DFT results

amorphous In-Ga oxide (In:Ga = 1:5), O atom (neighbours Ga at 1.81 Å (which has 4 O), Ga at 1.86 Å (4 O), Ga at 2.11 Å (5 O)), defect-free, quenched sample 6, 1 eV broadening, energy scale calibrated to ZnO's measured peak by r2SCAN with half a core hole (remark: not checked against measurements; a learned potential made the glass) => peak cross-section of the O K-edge absorption (1st of 3 peaks) 1.15 Mb, peak cross-section of the O K-edge absorption (2nd of 3 peaks) 1.06 Mb, peak cross-section of the O K-edge absorption (3rd of 3 peaks) 0.55 Mb
rhombohedral perovskite LaAlO3, aluminum-site iron (FeAl), total magnetic moment 4 μB for q = +1 and 5 μB for q = 0 by HSE (remark: the carrier changes its orbital on the way; from an extrapolated curve; such barriers missed their lab check, and real ones can be far lower) => classical capture barrier from the configuration-coordinate curves (hole capture at charge 0) 0.00 eV
the reactant complex of the gas-phase ligand exchange WO(C2H5)F3 + Zn(C2H5)2 → WO(C2H5)2F2 + Zn(C2H5)F, singlet by ωB97X-D3(BJ) => Zn-F distance (bond that the reaction forms) 2.55 Å, Zn-F Mayer bond order (bond that the reaction forms) 0.06
a Si vacancy near the interface of pseudomorphic Si0.5Ge0.5 on Si(001), 7.5 Å into the Si from interface 1, at a site bonded to 4 Si by HSE (remark: one site in one model; this method missed its lab check) => isotropic Si-29 hyperfine coupling of the atom with the most spin (charge state -1) -367.7 MHz
amorphous In-Ga-Zn oxide (In:Ga:Zn = 5:1:6), O atom (of a hydroxyl; neighbours In at 2.18 Å (which has 5 O), In at 2.22 Å (6 O), In at 2.55 Å (6 O); H at 0.971 Å; 0.97 Å from the defect) at interstitial H (charge +1; as a hydroxyl; nearest metals In at 2.6 Å, In at 2.7 Å, In at 2.7 Å, Zn at 2.9 Å and Ga at 2.9 Å) by r2SCAN with a full core hole (remark: such values missed their lab check; a learned potential made the glass; includes a lasting rearrangement of the glass) => shift of the onset of the O K-edge absorption (relative to the same atom without the defect) 2.15 eV, shift of the centroid of the O K-edge absorption (relative to the same atom without the defect) 0.88 eV
bare (010) surface of NiSi (space group Pnma, b < a and b < c), surface Ni atom (bonded to 4 Si, and to Cl and W of the adsorbate; 0.3 Å above the adsorbate-free surface's top heavy atom) beside reacted WCl5 (split into Cl4W (on Ni and Si) and Cl (on Si)), surface coverage 0.89 nm⁻² by PBEsol ΔSCF on r2SCAN+rVV10 geometries (remark: its lab check passed, but had no case like this; the thin slab distorts; the surface is metastable, as it has a lower form; its calibration, in a metal, may not carry over; other products may be lower) => core-level Ni 2p3/2 binding energy (from the Fermi level, calibrated to one measured line) 853.00 eV
zincblende AlAs (F-43m), aluminum-on-arsenic antisite (AlAs), total magnetic moment 2 μB for q = +2 and 3 μB for q = +1 by DD-r2SCAN (remark: one charge is never the lowest (negative U)) => transition level above valence band (+2/+1) 0.11 eV, transition level below conduction band (+2/+1) 2.24 eV
an extra Ge atom in amorphous Ta40W35Si25, relaxed from the largest voids, mean over sites by r²SCAN (remark: a learned potential made the glass) => Bader charge of Ge (at rest) -0.83 e, Bader volume of Ge (at rest) 16.7 Å³, magnetic moment of Ge (at rest) 0 μB, distance from Ge to its nearest atom (at rest) 2.45 Å
Cu (Fm-3m), Ni_Cu–Cl_Cu defect pair, 108 atoms in the defect-free supercell by PBEsol on rescaled r2SCAN geometries (remark: not checked against measurements; only an order of magnitude, with no vibrational entropy) => log10 of the equilibrium pairing constant (the pairs' concentration over the product of the lone atoms', all per host atom, in dilute solution at 100 °C) 1.8, log10 of the equilibrium pairing constant (the pairs' concentration over the product of the lone atoms', all per host atom, in dilute solution at 400 °C) 1.7
hydrogen outdiffusion at the titanium (0001) surface, neglecting tunneling effects, 1.9 hydrogen atoms per square nanometer, reaching the best surface site from the best buried site no deeper than 2.15 Å by r2SCAN+rVV10 + harmonic transition-state theory on rescaled rev-vdW-DF2 geometries and vibrations (remark: the same calculation in rev-vdW-DF2 missed its lab check; magnetic, but relaxed without spin) => log10 of the rate constant in s⁻¹ (200 °C) 8.9, log10 of the rate constant in s⁻¹ (300 °C) 9.7, log10 of the rate constant in s⁻¹ (400 °C) 10.2
β-Ga2O3 (C2/m), gallium-site strontium (SrGa), Ga sublattice position coordinated by 6 O atoms, mean separation 2.00 Å, total spin magnetization 2 μB (charge state +1), 1 μB (charge state 0), metastable state of the 0 defect by HISS (remark: the same atoms are lower as another defect) => mass-weighted displacement ΔQ between the charge states (+1/0) 3.08 amu^½ Å, largest displacement of an atom between the charge states (+1/0) 0.25 Å
monoclinic HfO2 (P21/c), Nb on Hf's site next to a vacancy of O, charge -2, spin 1/2, on the O site with 4 Hf at a mean 2.20 Å, about C1 symmetry, nucleus: Nb with 6 O at 2.08 to 2.36 Å, part of the defect and with the most spin by HSE => net spin on the atom (in its Voronoi cell) 0.818 electrons, net s spin on the atom (in its PAW sphere) 0.006 electrons, net p spin on the atom (in its PAW sphere) 0.008 electrons, net d spin on the atom (in its PAW sphere) 0.734 electrons
α-cristobalite SiO2(101) with 4.9 single silanols per nm², band of the Si-O stretch of OH bonded to Si (mixed with the bend of OH bonded to Si; motion of the slab's own bonds; the lower in wavenumber of 2 such; 2 modes per cell) at the reacting site before the step B-O-H* + HfCl4 → B-O-HfCl3* + HCl (earlier: BCl3 binds at O-H and loses Cl as HCl, then H2O replaces the grafted group's Cl with OH, releasing HCl (twice)), 1.6 nm² cell by GGA-PBEsol (remark: not checked against measurements) => infrared intensity (per cell, field normal to the surface) 110 km/mol
zircon-type ZrSiO4, zirconium-site lanthanum adjacent to hydrogen in an interstitial position (La_Zr–H_i), charge +2, spin 1, about C1 symmetry, nucleus: O with 1 Si at 1.64 Å and 1 Zr at 2.09 Å, 6.8 Å from the atom with the most spin by DD-PBE0 on HSE06 geometries (remark: the defect's images may have set the spin's place) => isotropic ¹⁷O hyperfine coupling a -33.0 MHz, axial ¹⁷O hyperfine coupling b (A∥ = a + 2b) -42.7 MHz, quadrupole coupling eQVzz/h of ¹⁷O -8.45 MHz, net spin on the atom (in its Voronoi cell) 0.520 electrons
hydroxyl-covered anatase TiO2(001) with a terminal OH density of 4.7 × 10¹⁴ cm⁻², Cl atom (bonded to Si; one of 2 alike) of intact adsorbed SiCl4, surface coverage 0.78 nm⁻² by r2SCAN ΔSCF on r2SCAN+rVV10 geometries (remark: its lab check passed, but had no case like this; the real surface's full reconstruction is left out) => core-level Cl 2p3/2 binding energy (from the vacuum level of the adsorbate-free surface, calibrated to one measured line) 205.06 eV
In2O3 (Ia-3), bixbyite (Ia-3), pulled along [110], other stress components allowed to relax by r²SCAN => strain energy (at 1% tensile strain) 0.7 meV/atom, strain energy (at 2.5% tensile strain) 4.2 meV/atom, strain energy (at 5% tensile strain) 16.0 meV/atom, strain energy (at 7.5% tensile strain) 34.4 meV/atom, strain energy (at 10% tensile strain) 58.1 meV/atom, strain energy (at 12.5% tensile strain) 85.9 meV/atom